Calculated properties

Crystal & Symmetry & System & lab value & Functional & Remark & Electron affinity [eV] \\
\hline
zincblende AlP & #216 & (110) facet, 17.5 Å film & - & DFT (PBEsol) & - & 4.63 \\
BP & - & (110) film, about 11 Å thick & - & DFT (PBE) & - & 5.31 \\
PbSe & Cmcm & sheet, 3 layers & PbSe (Fm-3m): electron affinity 4.2 eV & HSE06@PBE & - & 3.34 \\
rhombohedral Bi1 S3 Sb1 & #160 & 2D slab, 1 layer & - & PBE+D3(BJ) & doubtful & 5.16 \\
hexagonal Se1 Te1 W1 & #186 & 2D slab, 1 layer & - & HSE03 & doubtful: the step to a band edge, which was taken from another method's bands, may not hold here & 3.17 \\
B2NP & - & (11-20) film, about 7 Å thick (on the ordered crystal's own axes) & - & PBEsol+D3 & - & 4.85 \\
alpha-Sn & - & (110) facet, 11.5 Å film, hydrogen-capped & - & DFT-LDA & - & 3.85 \\
Mg2SnBr6 & C2/m & sheet, 1 layer & - & TPSS & - & 3.39 \\